Computed values

DFT (r2SCAN) predicts that a Ta3Au/AlN(000-1) stack has a specific interfacial energy of 2.17 J/m².